Computed values

We ran r2SCAN+rVV10 on AlInP2(112) [P-4m2] [zincblende (110)] covered by Ti2AlC(0001) [P63/mmc] and found that its shortest interfacial contact distance is 2.48 angstrom and its interface dipole potential step ΔV is 0.35 eV. We ran r2SCAN+rVV10 on P42/mnm MoO2(100) on C2/m Lu2Si2O7(110) and found that its shortest interfacial contact distance is 2.13 angstrom and its interface dipole potential step ΔV is 1.35 eV. We ran r2SCAN+rVV10 on CuAlSe2(110) [I-42d] covered by PrPt2(110) [Fd-3m] and found that its shortest interfacial contact distance is 2.46 angstrom and its interface dipole potential step ΔV is -1.79 eV. When GeO2(100) [P42/mnm] covered by C(0001) [P63/mmc] is calculated with r2SCAN+rVV10, the shortest interfacial contact distance is 3.17 angstrom and the interface dipole potential step ΔV is -1.51 eV. When HfO2(11-1) [P21/c] covered by PtCoO2(01-12) [R-3m] is calculated with r2SCAN+rVV10, the shortest interfacial contact distance is 1.87 angstrom and the interface dipole potential step ΔV is 0.17 eV. When AlGa3N4(010) [Cm] [wurtzite (11-20)] covered by IrO2(100) [P42/mnm] is calculated with r2SCAN+rVV10, the shortest interfacial contact distance is 1.49 angstrom and the interface dipole potential step ΔV is 1.40 eV. When CdS(10-10) [P63mc] covered by NiGe(011) [Pnma] is calculated with r2SCAN+rVV10, the shortest interfacial contact distance is 2.33 angstrom and the interface dipole potential step ΔV is -0.20 eV. We ran r2SCAN+rVV10 on R-3m MoB2(10-14) on Fm-3m AgBr(100) and found that its shortest interfacial contact distance is 2.24 angstrom and its interface dipole potential step ΔV is -0.28 eV. When SrCO3(100) [Pnma] covered by V6C5(0001) [P3112] is calculated with r2SCAN+rVV10, the shortest interfacial contact distance is 2.10 angstrom and the interface dipole potential step ΔV is 2.16 eV. When YScO3(100) [Pnma] covered by Ti2GaC(0001) [P63/mmc] is calculated with r2SCAN+rVV10, the shortest interfacial contact distance is 1.95 angstrom and the interface dipole potential step ΔV is 2.32 eV. When TiO2(101) [I41/amd] covered by Pd3S(001) [Cmcm] is calculated with r2SCAN+rVV10, the shortest interfacial contact distance is 2.12 angstrom and the interface dipole potential step ΔV is -0.31 eV. When NaH(100) [Fm-3m] covered by Ag2F(01-11) [P-3m1] is calculated with r2SCAN+rVV10, the shortest interfacial contact distance is 1.82 angstrom and the interface dipole potential step ΔV is 1.80 eV. When Na3AgO2(001) [Ibam] covered by ZrAl3(001) [I4/mmm] is calculated with r2SCAN+rVV10, the shortest interfacial contact distance is 1.94 angstrom and the interface dipole potential step ΔV is 3.74 eV. We ran r2SCAN+rVV10 on RbLaS2(10-14) [R-3m] covered by Mo(100) [Im-3m] and found that its shortest interfacial contact distance is 2.54 angstrom and its interface dipole potential step ΔV is 1.78 eV. When I41/amd Sn(101) on I41/a NbO2(100) is calculated with r2SCAN+rVV10, the shortest interfacial contact distance is 2.14 angstrom and the interface dipole potential step ΔV is 0.34 eV. When LaInO3(110) [Pnma] covered by In(101) [I4/mmm] is calculated with r2SCAN+rVV10, the shortest interfacial contact distance is 2.18 angstrom and the interface dipole potential step ΔV is 1.03 eV.